Simulation summary

Within r2SCAN meta-GGA, Heusler Co₂FeGe (at 600 K) is found to have a 3rd-order/2nd-order force ratio in percent for thermal displacements with classical statistics of 21, a percentage contribution of four-phonon processes to the scattering of heat-carrying phonons of 26 and a Wigner coherence term as a percentage of total κL of 3. Within r2SCAN+rVV10, Ca₃SnSe₄ [No. 123] (at 300 K) is found to have a 3rd-order/2nd-order force ratio in percent for thermal displacements with classical statistics of 21, a percentage contribution of four-phonon processes to the scattering of heat-carrying phonons of 20 and a Wigner coherence term as a percentage of total κL of 5. Within r2SCAN+U, NiCr₂TiO₆ [No. 146] (at 300 K) is found to have a 3rd-order/2nd-order force ratio in percent for thermal displacements with classical statistics of 14, a percentage contribution of four-phonon processes to the scattering of heat-carrying phonons of 3 and a Wigner coherence term as a percentage of total κL of 1. BaNd₂CoS₅ [No. 140] (at 600 K) was studied in r2SCAN meta-GGA, where its 3rd-order/2nd-order force ratio in percent for thermal displacements with classical statistics equals 26, its percentage contribution of four-phonon processes to the scattering of heat-carrying phonons equals 14 and its Wigner coherence term as a percentage of total κL equals 31.